| Formula | Case | Method | Remark | ΔE(upright or heaped − flat-lying) [eV] |
|---|---|---|---|---|
| Re2 cluster adsorbed on clean TaC(100) | no reaction with the surface | DFT (PBEsol) | the same calculation in r2SCAN+rVV10 missed its lab check | 3.70 |